Relaxed structures from a DFT study of Cl substituting for Sc at the metastable form of the coincidence interface of Al3Sc(111) with N-terminated wurtzite AlN(000-1)

They can include metastable forms and reference structures, such as a clean host or a free molecule. Learned potentials proposed many of the starting structures, and made any amorphous part.

A slab (Al133ClN52Sc26, net moment 6.4 μB), relaxed in r2SCAN with the first 42 atoms held:
212
Lattice="11.5584 0 0 -5.7792 10.0099 0 0 0 37.69" pbc="T T F"
N 8.051 0.807 13.53
N -0.331 1.564 13.531
Al 9.42 2.101 13.467
N 8.975 3.933 13.534
N 4.977 0.054 13.588
N 2.796 2.352 13.649
N 5.889 3.166 13.575
N 0.543 4.616 13.584
N 3.635 5.432 13.571
N -1.694 6.969 13.589
N 1.389 7.705 13.645
N 4.478 8.525 13.577
N -3.926 9.286 13.589
N 6.724 6.248 13.651
Al 3.196 0.533 14.184
Al 6.301 1.373 14.181
Al 0.986 2.839 14.209
Al 4.128 3.683 14.192
Al 7.207 4.435 14.203
Al -1.216 5.163 14.187
Al 1.875 5.885 14.189
Al 4.902 6.737 14.185
Al -3.457 7.501 14.184
Al -0.384 8.271 14.18
Al 2.717 9.033 14.196
Al 5.828 9.775 14.185
Al -2.169 7.077 16.733
Al -3.611 9.604 16.727
Al -0.705 9.588 16.729
Al 6.504 2.029 16.802
Al 0.692 2.117 16.83
Sc 3.564 2.085 16.826
Al 5.026 4.549 16.766
Al 7.94 4.536 16.832
Al -0.761 4.61 16.803
Al 2.16 4.64 16.764
Sc 6.538 7.043 16.824
Sc 0.753 7.132 16.829
Al 3.672 7.075 16.76
Al 2.222 9.6 16.828
Al 5.111 9.616 16.797
Sc 9.395 2.08 16.916
N 3.197 0.56 6.543
N 4.081 3.641 6.535
N 1.849 5.937 6.541
N 4.965 6.726 6.502
N -3.476 7.491 6.543
N -0.372 8.258 6.521
N 6.308 1.322 6.554
N 0.954 2.855 6.592
N 7.194 4.409 6.555
N -1.257 5.18 6.567
N 2.743 9.027 6.561
N 5.852 9.805 6.618
Al 5.027 0.026 6.837
N 9.418 2.099 6.816
Al -1.645 6.962 6.844
Al 4.573 8.498 6.846
Al 8.044 0.843 6.875
Al -0.34 1.572 6.861
Al 2.69 2.372 6.865
Al 5.874 3.063 6.859
Al 9.017 3.919 6.876
Al 0.475 4.614 6.851
Al 3.677 5.483 6.854
Al 6.685 6.227 6.853
Al 1.35 7.754 6.86
Al -3.972 9.305 6.879
N 4.938 0.047 8.811
Al 9.409 2.093 8.835
N 2.8 2.338 8.799
N 5.852 3.176 8.799
N 0.547 4.694 8.817
N 3.613 5.411 8.801
N 6.763 6.225 8.794
N -1.725 6.995 8.815
N 1.422 7.725 8.798
N 4.479 8.504 8.817
N -3.885 9.273 8.816
N 8.06 0.766 8.889
N 8.932 3.927 8.889
N -0.351 1.591 8.97
Al 6.275 1.336 9.184
Al 0.999 2.885 9.186
Al -1.246 5.202 9.196
Al 4.957 6.719 9.204
Al -0.378 8.264 9.207
Al 5.85 9.776 9.172
Al 3.201 0.551 9.297
Al 4.082 3.639 9.289
Al 7.175 4.444 9.291
Al 1.856 5.946 9.293
Al -3.467 7.489 9.296
Al 2.735 8.998 9.297
N 6.266 1.353 11.15
N 3.184 0.56 11.219
N 1.027 2.88 11.163
N 4.085 3.642 11.205
N 7.165 4.452 11.203
N -1.225 5.2 11.16
N 1.861 5.949 11.211
N 4.963 6.714 11.17
N -3.479 7.484 11.22
N -0.361 8.263 11.181
N 2.719 8.991 11.211
N 5.865 9.747 11.152
Al 8.03 0.789 11.546
Al -0.317 1.567 11.457
N 9.405 2.106 11.456
Al 4.971 0.05 11.641
Al 8.966 3.957 11.553
Al 0.534 4.646 11.644
Al -1.687 6.975 11.644
Al 4.513 8.511 11.639
Al 2.766 2.359 11.68
Al 5.865 3.14 11.658
Al 3.638 5.439 11.653
Al 6.725 6.234 11.682
Al 1.392 7.724 11.68
Al -3.935 9.283 11.658
Sc 0.756 0.441 19.229
Al 3.626 0.398 19.17
Sc 6.516 0.378 19.222
Al 9.42 0.395 19.204
Al -0.712 2.944 19.205
Al 2.158 2.945 19.171
Al 5.069 2.905 19.154
Al 7.925 2.907 19.204
Sc -2.197 5.431 19.226
Al 0.717 5.419 19.154
Sc 3.619 5.421 19.225
Al 6.494 5.393 19.173
Al -3.596 7.937 19.171
Al -0.732 7.922 19.171
Al 2.206 7.92 19.174
Al 5.073 7.934 19.152
Sc 6.501 3.746 21.55
Al -0.703 1.249 21.573
Al 5.065 1.24 21.558
Al 7.952 1.24 21.566
Al 2.178 1.252 21.564
Al -2.164 3.761 21.571
Sc 0.732 3.76 21.552
Al 3.617 3.755 21.56
Al 5.066 6.25 21.561
Al -3.606 6.254 21.563
Al -0.719 6.258 21.56
Al 2.181 6.253 21.561
Al -5.04 8.761 21.563
Sc -2.159 8.756 21.552
Al 0.732 8.751 21.561
Sc 3.631 8.75 21.551
Al 0.732 2.081 23.933
Sc 3.617 2.08 23.928
Al 6.511 2.072 23.914
Sc 9.404 2.082 23.932
Al -0.714 4.586 23.934
Al 2.172 4.585 23.918
Al 5.071 4.582 23.911
Al 7.961 4.583 23.925
Al -2.156 7.089 23.936
Sc 0.728 7.088 23.936
Al 3.626 7.086 23.911
Sc 6.519 7.086 23.932
Al -3.597 9.588 23.938
Al -0.721 9.585 23.929
Al 2.174 9.591 23.92
Al 5.07 9.592 23.934
Sc 0.723 0.425 26.315
Al 3.622 0.408 26.322
Sc 6.511 0.395 26.26
Al 9.393 0.433 26.307
Al -0.72 2.918 26.309
Al 2.169 2.919 26.298
Al 5.071 2.897 26.269
Al 7.959 2.894 26.293
Sc -2.148 5.412 26.293
Al 0.734 5.424 26.299
Sc 3.646 5.418 26.254
Al 6.539 5.427 26.293
Al -3.579 7.933 26.322
Al 2.165 7.91 26.288
Al 5.08 7.93 26.276
Al -0.714 7.922 26.352
Al 5.11 1.217 28.645
Sc 6.482 3.732 28.598
Al 3.651 3.761 28.623
Al 2.276 6.201 28.576
Al 5.095 6.255 28.643
Sc 3.612 8.739 28.599
Al 7.955 1.243 28.703
Al 2.132 1.277 28.716
Al 9.337 3.683 28.683
Sc 0.709 3.793 28.67
Al -3.562 6.244 28.706
Al -0.735 6.278 28.749
Al -5.053 8.79 28.671
Al 10.792 1.264 28.783
Sc -2.206 8.802 28.805
Al 0.723 8.772 28.767
Al 0.982 6.925 30.764
Sc 3.784 2.054 30.939
Al 2.398 4.586 31.008
Al 5.085 4.701 31.022
Al 8.047 4.682 31.004
Al 3.723 7.049 30.978
Sc 6.598 7.176 31.001
Al 5.016 9.65 31.041
Al 0.968 2.226 31.201
Al -1.498 2.968 31.227
Al -3.835 9.807 31.178
Cl 9.269 0.973 32.294

A slab (Al133ClN52Sc26, net moment 6.4 μB), relaxed in r2SCAN with the first 42 atoms held:
212
Lattice="11.5584 0 0 -5.7792 10.0099 0 0 0 37.69" pbc="T T F"
N 8.051 0.807 13.53
N -0.331 1.564 13.531
Al 9.42 2.101 13.467
N 8.975 3.933 13.534
N 4.977 0.054 13.588
N 2.796 2.352 13.649
N 5.889 3.166 13.575
N 0.543 4.616 13.584
N 3.635 5.432 13.571
N -1.694 6.969 13.589
N 1.389 7.705 13.645
N 4.478 8.525 13.577
N -3.926 9.286 13.589
N 6.724 6.248 13.651
Al 3.196 0.533 14.184
Al 6.301 1.373 14.181
Al 0.986 2.839 14.209
Al 4.128 3.683 14.192
Al 7.207 4.435 14.203
Al -1.216 5.163 14.187
Al 1.875 5.885 14.189
Al 4.902 6.737 14.185
Al -3.457 7.501 14.184
Al -0.384 8.271 14.18
Al 2.717 9.033 14.196
Al 5.828 9.775 14.185
Al -2.169 7.077 16.733
Al -3.611 9.604 16.727
Al -0.705 9.588 16.729
Al 6.504 2.029 16.802
Al 0.692 2.117 16.83
Sc 3.564 2.085 16.826
Al 5.026 4.549 16.766
Al 7.94 4.536 16.832
Al -0.761 4.61 16.803
Al 2.16 4.64 16.764
Sc 6.538 7.043 16.824
Sc 0.753 7.132 16.829
Al 3.672 7.075 16.76
Al 2.222 9.6 16.828
Al 5.111 9.616 16.797
Sc 9.395 2.08 16.916
N 3.197 0.56 6.544
N 4.081 3.641 6.535
N 1.849 5.937 6.54
N 4.965 6.726 6.502
N -3.476 7.491 6.543
N -0.372 8.258 6.522
N 6.308 1.321 6.554
N 0.954 2.855 6.588
N 7.194 4.409 6.555
N -1.257 5.18 6.567
N 2.743 9.026 6.561
N 5.851 9.805 6.614
Al 5.026 0.026 6.837
N 9.418 2.099 6.815
Al 0.475 4.614 6.85
Al -1.645 6.962 6.844
Al 4.573 8.498 6.845
Al 8.044 0.843 6.875
Al -0.339 1.572 6.859
Al 2.689 2.372 6.864
Al 5.874 3.063 6.859
Al 9.017 3.919 6.876
Al 3.677 5.484 6.854
Al 6.685 6.227 6.852
Al 1.35 7.754 6.86
Al -3.972 9.305 6.878
N 4.938 0.047 8.812
Al 9.409 2.093 8.834
N 2.799 2.339 8.799
N 5.852 3.176 8.798
N 0.547 4.694 8.816
N 3.613 5.412 8.8
N 6.763 6.225 8.794
N -1.725 6.995 8.815
N 1.422 7.724 8.798
N 4.48 8.504 8.817
N -3.886 9.273 8.816
N 8.061 0.767 8.89
N 8.933 3.927 8.889
N -0.351 1.591 8.967
Al 6.275 1.336 9.184
Al 0.999 2.884 9.187
Al -1.245 5.202 9.196
Al 4.957 6.719 9.204
Al -0.377 8.264 9.207
Al 5.85 9.776 9.174
Al 3.2 0.551 9.296
Al 4.082 3.639 9.289
Al 7.175 4.444 9.291
Al 1.856 5.946 9.293
Al -3.468 7.489 9.296
Al 2.736 8.998 9.296
N 6.266 1.353 11.15
N 3.183 0.56 11.218
N 1.027 2.88 11.163
N 4.085 3.642 11.204
N 7.165 4.452 11.203
N -1.225 5.199 11.16
N 1.861 5.949 11.211
N 4.964 6.714 11.17
N -3.479 7.484 11.22
N -0.361 8.263 11.181
N 2.719 8.991 11.21
N 5.865 9.748 11.152
Al 8.03 0.789 11.545
Al -0.317 1.567 11.46
N 9.405 2.106 11.457
Al 4.971 0.05 11.641
Al 8.966 3.957 11.553
Al 0.534 4.645 11.645
Al -1.687 6.975 11.644
Al 4.513 8.511 11.639
Al 2.766 2.359 11.68
Al 5.865 3.14 11.658
Al 3.639 5.439 11.653
Al 6.725 6.234 11.682
Al 1.392 7.724 11.68
Al -3.934 9.283 11.658
Sc 0.756 0.441 19.227
Al 3.627 0.398 19.17
Sc 6.516 0.377 19.222
Al 9.419 0.395 19.204
Al -0.712 2.944 19.206
Al 2.157 2.944 19.172
Al 5.07 2.905 19.154
Al 7.924 2.908 19.204
Sc -2.196 5.43 19.225
Al 0.717 5.42 19.154
Sc 3.619 5.421 19.225
Al 6.494 5.393 19.173
Al -3.597 7.936 19.172
Al -0.732 7.923 19.171
Al 2.205 7.921 19.174
Al 5.073 7.934 19.152
Al -0.704 1.248 21.571
Al 5.068 1.238 21.56
Al 7.949 1.24 21.569
Al 2.179 1.252 21.561
Sc 6.5 3.745 21.551
Al -2.166 3.76 21.57
Sc 0.731 3.761 21.551
Al 3.618 3.753 21.559
Al 5.066 6.25 21.561
Al -3.606 6.254 21.562
Al -0.718 6.259 21.559
Al 2.181 6.255 21.56
Al -5.04 8.759 21.56
Sc -2.158 8.756 21.553
Al 0.732 8.753 21.564
Sc 3.629 8.751 21.552
Al 0.732 2.082 23.923
Sc 3.619 2.081 23.927
Al 6.509 2.072 23.923
Sc 9.401 2.08 23.934
Al -0.716 4.591 23.927
Al 2.173 4.587 23.917
Al 5.071 4.581 23.909
Al 7.957 4.582 23.923
Al -2.154 7.091 23.931
Sc 0.733 7.087 23.937
Al 3.622 7.088 23.915
Sc 6.516 7.088 23.933
Al -3.595 9.588 23.929
Al -0.714 9.585 23.937
Al 2.167 9.59 23.93
Al 5.065 9.59 23.929
Sc 3.647 5.41 26.247
Sc 0.73 0.418 26.285
Al 3.626 0.408 26.317
Sc 6.522 0.406 26.299
Al 9.396 0.431 26.317
Al -0.717 2.921 26.29
Al 2.17 2.919 26.293
Al 5.067 2.898 26.275
Al 7.961 2.908 26.299
Sc -2.145 5.425 26.278
Al 0.739 5.434 26.307
Al 6.529 5.426 26.291
Al -3.585 7.929 26.314
Al -0.703 7.922 26.346
Al 2.162 7.907 26.306
Al 5.069 7.926 26.297
Sc 6.448 3.745 28.602
Al 9.34 3.743 28.619
Al 2.23 6.221 28.588
Sc 3.579 8.753 28.647
Al 2.121 1.246 28.686
Al 5.08 1.225 28.675
Al 10.833 1.239 28.659
Sc 0.693 3.774 28.67
Al 3.611 3.782 28.655
Al -3.569 6.233 28.695
Al 5.051 6.246 28.663
Al -0.723 6.293 28.737
Al 0.695 8.749 28.746
Al -5.065 8.781 28.686
Al 7.941 1.28 28.77
Sc -2.207 8.783 28.776
Al 9.628 2.325 30.899
Al 0.933 6.995 30.864
Sc 3.657 2.057 30.954
Al 2.29 4.609 31.032
Al 8.086 4.573 31.008
Al 5.006 4.666 31.029
Al 3.691 7.026 31.014
Sc 6.61 7.084 31.013
Al 5.093 9.636 30.993
Al 0.765 2.069 31.06
Al -3.805 9.739 31.144
Cl -0.087 7.657 32.626

A slab (Al133ClN52Sc26, net moment 5.4 μB), relaxed in r2SCAN with the first 42 atoms held:
212
Lattice="11.5584 0 0 -5.7792 10.0099 0 0 0 37.69" pbc="T T F"
N 8.051 0.807 13.53
N -0.331 1.564 13.531
Al 9.42 2.101 13.467
N 8.975 3.933 13.534
N 4.977 0.054 13.588
N 2.796 2.352 13.649
N 5.889 3.166 13.575
N 0.543 4.616 13.584
N 3.635 5.432 13.571
N -1.694 6.969 13.589
N 1.389 7.705 13.645
N 4.478 8.525 13.577
N -3.926 9.286 13.589
N 6.724 6.248 13.651
Al 3.196 0.533 14.184
Al 6.301 1.373 14.181
Al 0.986 2.839 14.209
Al 4.128 3.683 14.192
Al 7.207 4.435 14.203
Al -1.216 5.163 14.187
Al 1.875 5.885 14.189
Al 4.902 6.737 14.185
Al -3.457 7.501 14.184
Al -0.384 8.271 14.18
Al 2.717 9.033 14.196
Al 5.828 9.775 14.185
Al -2.169 7.077 16.733
Al -3.611 9.604 16.727
Al -0.705 9.588 16.729
Al 6.504 2.029 16.802
Al 0.692 2.117 16.83
Sc 3.564 2.085 16.826
Al 5.026 4.549 16.766
Al 7.94 4.536 16.832
Al -0.761 4.61 16.803
Al 2.16 4.64 16.764
Sc 6.538 7.043 16.824
Sc 0.753 7.132 16.829
Al 3.672 7.075 16.76
Al 2.222 9.6 16.828
Al 5.111 9.616 16.797
Sc 9.395 2.08 16.916
Cl 6.318 1.314 4.597
N 6.302 1.329 6.401
N 3.192 0.56 6.528
N 4.093 3.645 6.511
N 1.856 5.946 6.542
N 4.974 6.725 6.546
N -3.466 7.493 6.544
N -0.362 8.249 6.529
N 0.973 2.863 6.554
N 7.206 4.405 6.619
N -1.265 5.17 6.64
N 2.742 9.031 6.567
N 5.852 9.803 6.555
N 9.413 2.106 6.818
Al 2.803 2.402 6.846
Al 1.4 7.796 6.837
Al 4.507 8.574 6.847
Al 8.117 0.776 6.876
Al -0.37 1.537 6.874
Al 5.845 3.194 6.852
Al 8.961 3.925 6.87
Al 0.469 4.673 6.877
Al 3.653 5.38 6.861
Al 6.772 6.157 6.873
Al -1.639 6.96 6.858
Al -3.982 9.303 6.862
Al -0.804 9.984 6.855
N 4.969 0.077 8.783
Al 9.408 2.097 8.841
N 2.744 2.324 8.787
N 5.854 3.089 8.803
N 0.587 4.642 8.81
N 3.645 5.456 8.807
N 6.731 6.259 8.807
N -1.729 7.001 8.826
N 1.4 7.694 8.807
N 4.524 8.49 8.817
N -3.876 9.276 8.802
N 8.022 0.795 8.866
N -0.323 1.593 8.89
N 8.968 3.904 8.988
Al 4.086 3.627 9.198
Al 7.168 4.418 9.174
Al -1.231 5.194 9.162
Al -0.37 8.261 9.202
Al 2.73 8.992 9.192
Al 5.872 9.774 9.189
Al 3.201 0.555 9.286
Al 6.279 1.34 9.315
Al 1.002 2.861 9.295
Al 1.873 5.943 9.294
Al 4.966 6.733 9.297
Al -3.473 7.493 9.3
N -1.201 5.207 11.15
N 3.193 0.557 11.209
N 6.271 1.339 11.21
N 1.02 2.866 11.206
N 4.079 3.637 11.166
N 7.153 4.452 11.159
N 1.864 5.939 11.211
N 4.965 6.717 11.214
N -3.477 7.484 11.222
N -0.362 8.27 11.178
N 2.726 8.99 11.164
N 5.872 9.758 11.152
Al 8.967 3.943 11.435
Al -0.309 1.554 11.549
N 9.421 2.081 11.453
Al 8.044 0.77 11.559
Al 5.864 3.155 11.644
Al -1.681 6.97 11.637
Al 4.506 8.517 11.638
Al 4.969 0.04 11.667
Al 2.782 2.357 11.682
Al 0.533 4.652 11.661
Al 3.639 5.425 11.652
Al 6.736 6.218 11.678
Al 1.4 7.726 11.654
Al -3.926 9.279 11.66
Sc 0.756 0.441 19.227
Al 3.627 0.398 19.169
Sc 6.516 0.378 19.223
Al 9.419 0.395 19.204
Al -0.712 2.944 19.206
Al 2.158 2.945 19.171
Al 5.071 2.906 19.154
Al 7.926 2.907 19.205
Sc -2.196 5.43 19.225
Al 0.717 5.419 19.154
Sc 3.619 5.421 19.227
Al 6.494 5.392 19.174
Al -3.596 7.936 19.171
Al -0.732 7.923 19.17
Al 2.205 7.921 19.174
Al 5.073 7.933 19.152
Al -0.704 1.248 21.57
Al 5.069 1.239 21.561
Al 7.951 1.239 21.568
Al 2.18 1.252 21.561
Sc 6.501 3.745 21.553
Al -2.165 3.759 21.569
Sc 0.731 3.76 21.551
Al 3.618 3.754 21.56
Al 5.066 6.249 21.562
Al -3.607 6.253 21.562
Al -0.718 6.259 21.558
Al 2.182 6.254 21.562
Al -5.039 8.759 21.56
Sc -2.157 8.756 21.55
Al 0.733 8.752 21.563
Sc 3.63 8.75 21.553
Al 0.735 2.08 23.921
Sc 3.622 2.079 23.927
Al 6.51 2.073 23.925
Sc 9.402 2.08 23.934
Al -0.716 4.589 23.925
Al 2.175 4.585 23.918
Al 5.071 4.58 23.917
Al 7.957 4.58 23.925
Al -2.155 7.093 23.93
Sc 0.731 7.088 23.933
Al 3.625 7.087 23.917
Sc 6.518 7.086 23.932
Al -3.593 9.586 23.925
Al -0.715 9.585 23.936
Al 2.169 9.591 23.927
Al 5.068 9.589 23.927
Sc 0.733 0.416 26.281
Al 3.631 0.406 26.317
Sc 6.525 0.405 26.299
Al 9.399 0.43 26.313
Al -0.715 2.918 26.286
Al 2.175 2.912 26.284
Al 5.071 2.896 26.281
Al 7.963 2.906 26.304
Sc -2.144 5.423 26.275
Al 0.735 5.427 26.295
Sc 3.641 5.414 26.264
Al 6.532 5.423 26.296
Al -3.581 7.928 26.312
Al -0.705 7.923 26.346
Al 2.167 7.913 26.295
Al 5.078 7.925 26.288
Sc 6.46 3.739 28.624
Al 9.348 3.739 28.62
Sc 0.705 3.766 28.65
Al 3.621 3.759 28.642
Al 2.253 6.208 28.58
Sc 3.592 8.746 28.626
Al 2.129 1.24 28.68
Al 5.087 1.221 28.681
Al 10.837 1.236 28.655
Al -3.568 6.232 28.693
Al 5.074 6.249 28.654
Al -0.731 6.274 28.735
Al -5.056 8.78 28.683
Al 7.954 1.276 28.767
Sc -2.199 8.778 28.776
Al 0.707 8.762 28.754
Al 0.959 6.965 30.775
Al 9.63 2.322 30.9
Al 0.765 2.067 31.049
Sc 3.652 2.06 30.951
Al 2.288 4.59 31.004
Al 8.12 4.598 31.017
Al 3.702 7.04 30.993
Sc 6.61 7.086 31.012
Al 5.088 9.64 30.987
Al 4.996 4.672 31.052
Al -3.801 9.737 31.144

A slab (Al133ClN52Sc26, net moment 6.4 μB), relaxed in r2SCAN with the first 42 atoms held:
212
Lattice="11.5584 0 0 -5.7792 10.0099 0 0 0 37.69" pbc="T T F"
N 8.051 0.807 13.53
N -0.331 1.564 13.531
Al 9.42 2.101 13.467
N 8.975 3.933 13.534
N 4.977 0.054 13.588
N 2.796 2.352 13.649
N 5.889 3.166 13.575
N 0.543 4.616 13.584
N 3.635 5.432 13.571
N -1.694 6.969 13.589
N 1.389 7.705 13.645
N 4.478 8.525 13.577
N -3.926 9.286 13.589
N 6.724 6.248 13.651
Al 3.196 0.533 14.184
Al 6.301 1.373 14.181
Al 0.986 2.839 14.209
Al 4.128 3.683 14.192
Al 7.207 4.435 14.203
Al -1.216 5.163 14.187
Al 1.875 5.885 14.189
Al 4.902 6.737 14.185
Al -3.457 7.501 14.184
Al -0.384 8.271 14.18
Al 2.717 9.033 14.196
Al 5.828 9.775 14.185
Al -2.169 7.077 16.733
Al -3.611 9.604 16.727
Al -0.705 9.588 16.729
Al 6.504 2.029 16.802
Al 0.692 2.117 16.83
Sc 3.564 2.085 16.826
Al 5.026 4.549 16.766
Al 7.94 4.536 16.832
Al -0.761 4.61 16.803
Al 2.16 4.64 16.764
Sc 6.538 7.043 16.824
Sc 0.753 7.132 16.829
Al 3.672 7.075 16.76
Al 2.222 9.6 16.828
Al 5.111 9.616 16.797
Sc 9.395 2.08 16.916
N 3.197 0.56 6.543
N 4.081 3.641 6.535
N 1.849 5.937 6.541
N 4.965 6.726 6.502
N -3.476 7.491 6.543
N -0.372 8.258 6.521
N 6.308 1.322 6.554
N 0.954 2.855 6.592
N 7.194 4.409 6.555
N -1.257 5.18 6.567
N 2.743 9.027 6.561
N 5.852 9.805 6.619
Al 5.027 0.026 6.837
N 9.418 2.099 6.816
Al -1.645 6.962 6.844
Al 4.573 8.498 6.846
Al 8.044 0.843 6.875
Al -0.34 1.572 6.861
Al 2.69 2.372 6.865
Al 5.874 3.063 6.859
Al 9.017 3.919 6.877
Al 0.475 4.614 6.851
Al 3.677 5.483 6.854
Al 6.685 6.227 6.853
Al 1.35 7.754 6.86
Al -3.972 9.305 6.879
N 4.938 0.047 8.811
Al 9.409 2.093 8.835
N 2.8 2.338 8.799
N 5.852 3.176 8.799
N 0.547 4.694 8.817
N 3.613 5.412 8.801
N 6.763 6.225 8.794
N -1.725 6.995 8.816
N 1.422 7.725 8.798
N 4.479 8.504 8.818
N -3.885 9.273 8.816
N 8.06 0.767 8.89
N 8.932 3.927 8.89
N -0.351 1.591 8.969
Al 6.275 1.336 9.184
Al 0.999 2.885 9.186
Al -1.245 5.202 9.196
Al 4.957 6.719 9.204
Al -0.378 8.264 9.207
Al 5.85 9.776 9.172
Al 3.201 0.551 9.297
Al 4.082 3.639 9.289
Al 7.175 4.444 9.291
Al 1.856 5.946 9.293
Al -3.467 7.489 9.296
Al 2.735 8.998 9.297
N 6.266 1.353 11.15
N 3.184 0.56 11.219
N 1.027 2.88 11.163
N 4.085 3.642 11.205
N 7.165 4.452 11.204
N -1.225 5.2 11.16
N 1.861 5.949 11.211
N 4.964 6.714 11.17
N -3.479 7.484 11.22
N -0.361 8.263 11.181
N 2.719 8.991 11.211
N 5.865 9.748 11.152
Al 8.03 0.79 11.545
Al -0.317 1.567 11.458
N 9.405 2.106 11.456
Al 4.971 0.05 11.641
Al 8.966 3.957 11.552
Al 0.534 4.645 11.644
Al -1.687 6.975 11.644
Al 4.513 8.511 11.639
Al 2.766 2.359 11.68
Al 5.865 3.14 11.658
Al 3.638 5.439 11.653
Al 6.725 6.234 11.682
Al 1.392 7.724 11.68
Al -3.935 9.283 11.657
Sc 0.758 0.441 19.227
Al 3.627 0.4 19.172
Sc 6.516 0.377 19.218
Al 9.422 0.396 19.203
Al -0.711 2.944 19.206
Al 2.159 2.945 19.175
Al 5.069 2.907 19.158
Al 7.925 2.909 19.207
Sc -2.195 5.433 19.22
Al 0.717 5.419 19.154
Sc 3.619 5.421 19.225
Al 6.493 5.392 19.176
Al -3.595 7.938 19.172
Al -0.732 7.923 19.172
Al 2.206 7.92 19.173
Al 5.073 7.934 19.151
Sc 3.632 8.75 21.549
Al -0.699 1.248 21.564
Al 5.064 1.244 21.558
Al 7.951 1.242 21.559
Al 2.182 1.253 21.567
Sc 6.502 3.747 21.565
Al -2.164 3.763 21.563
Sc 0.732 3.762 21.556
Al 3.619 3.755 21.565
Al 5.067 6.248 21.563
Al -3.607 6.254 21.562
Al -0.718 6.257 21.557
Al 2.183 6.253 21.562
Al 0.733 8.75 21.558
Al -5.038 8.76 21.561
Sc -2.157 8.756 21.556
Al 0.736 2.083 23.926
Sc 3.628 2.083 23.944
Al 6.513 2.084 23.923
Sc 9.406 2.083 23.911
Al -0.719 4.586 23.927
Al 2.181 4.583 23.923
Al 5.074 4.585 23.932
Al 7.959 4.59 23.932
Al -2.166 7.09 23.932
Sc 0.727 7.087 23.94
Al 3.631 7.082 23.913
Sc 6.515 7.089 23.933
Al -3.594 9.587 23.932
Al -0.721 9.588 23.922
Al 2.178 9.591 23.91
Al 5.08 9.591 23.914
Sc 6.505 0.4 26.22
Sc 0.737 0.417 26.274
Al 3.631 0.413 26.343
Al 9.398 0.427 26.27
Al -0.746 2.911 26.3
Al 2.19 2.919 26.315
Al 7.934 2.941 26.316
Sc -2.138 5.425 26.278
Al 0.729 5.428 26.318
Sc 3.627 5.421 26.255
Al -3.593 7.92 26.336
Al -0.736 7.925 26.335
Al 2.177 7.916 26.283
Al 5.068 7.92 26.305
Al 5.114 2.934 26.365
Al 6.529 5.389 26.354
Al 7.971 1.339 28.499
Al -0.678 1.237 28.616
Sc 0.677 3.768 28.642
Al 2.265 6.177 28.603
Al 0.694 8.702 28.571
Al 2.161 1.265 28.706
Al 5.176 1.334 28.684
Al 3.705 3.739 28.671
Al 9.243 3.757 28.667
Al 5.099 6.181 28.651
Al 7.914 6.192 28.663
Al -0.775 6.263 28.746
Al -5.074 8.796 28.676
Sc 3.558 8.782 28.652
Sc -2.181 8.794 28.829
Al 7.05 3.231 30.249
Al 0.954 7.129 30.738
Al 9.44 1.911 30.811
Sc 6.885 0.245 30.948
Al 0.728 2.051 31.014
Al 2.257 4.54 30.965
Al 3.665 7.047 31.008
Sc 6.554 7.093 30.96
Al 5.043 9.593 31.039
Sc 3.771 1.955 31.072
Al 4.907 4.698 31.055
Al -3.858 9.698 31.132
Cl 5.326 0.875 32.755
